Simulation summary

TiNiSi2 (P4/nmm) by DFT (LDA) => average DOS within approximately ±0.2 eV of the Fermi level 0.733 states/eV per atom
C40 TaSi2 (P6422), (11-20)-oriented surface, 7.9 Å thick layer by HSEsol => average DOS within approximately ±0.2 eV of the Fermi level 0.344 states/eV per atom
Sc3Zr (P4/mmm), (110) surface, 4.5 Å film by DFT-r2SCAN => average DOS within approximately ±0.2 eV of the Fermi level 1.887 states/eV per atom
CaNbB4 (P6/mmm), (11-20)-oriented surface, 4.6 Å thick layer by r2SCAN+D3(BJ) (remark: doubtful) => average DOS within approximately ±0.2 eV of the Fermi level 0.254 states/eV per atom
Ti4MoBi (C2/m), (010)-oriented surface, 3.4 Å thick layer by r2SCAN+SOC => average DOS within approximately ±0.2 eV of the Fermi level 1.560 states/eV per atom
BaSr2FeO5, thin film exposing the (010) face, roughly 12 angstroms thick, using the ordered phase's crystallographic axes, outermost oxygen atoms replaced by selenium by DFT-PBEsol (remark: doubtful) => average DOS within approximately ±0.2 eV of the Fermi level 0.361 states/eV per atom, spin polarization near the Fermi level -45.75 %
PdAg4Sn (C2/m) by HSE12s => average DOS within approximately ±0.2 eV of the Fermi level 0.255 states/eV per atom
Y6GaSn2 (P-62m), (10-10) surface, 14.2 Å film by DFT-PBEsol => average DOS within approximately ±0.2 eV of the Fermi level 1.600 states/eV per atom
Ta4Mo (R-3m), (0001)-oriented surface, 4.7 Å thick layer by DFT-r2SCAN => average DOS within approximately ±0.2 eV of the Fermi level 1.046 states/eV per atom
RhCoPt2 (R-3m), (11-20) surface, 8.1 Å film by DFT-HSE06 => average DOS within approximately ±0.2 eV of the Fermi level 0.398 states/eV per atom, spin polarization near the Fermi level -46.22 %, maximum local spin moment 2.438 μ_B
Ca2Pt2Cd (Immm) by DFT-r2SCAN => average DOS within approximately ±0.2 eV of the Fermi level 0.390 states/eV per atom
LaPd2Ga2 (P4/nmm) by DFT-r2SCAN => average DOS within approximately ±0.2 eV of the Fermi level 0.669 states/eV per atom
WCr3 (Fm-3m), (110) surface, 6.2 Å film by DFT-r2SCAN (remark: doubtful) => average DOS within approximately ±0.2 eV of the Fermi level 0.738 states/eV per atom, spin polarization near the Fermi level -11.80 %, maximum local spin moment 3.131 μ_B
Cr3Ru (P4/mmm), (110) surface, 4.0 Å film by DFT-PBEsol (remark: doubtful) => average DOS within approximately ±0.2 eV of the Fermi level 1.193 states/eV per atom, spin polarization near the Fermi level 25.79 %, maximum local spin moment 1.275 μ_B
ZrCoGa (P-62m), (10-10) surface, 19.8 Å film by optPBE-vdW => average DOS within approximately ±0.2 eV of the Fermi level 0.780 states/eV per atom
PdAu2 (R-3m), (10-11)-oriented surface, 13.5 Å thick layer by BEEF-vdW (remark: doubtful) => average DOS within approximately ±0.2 eV of the Fermi level 0.470 states/eV per atom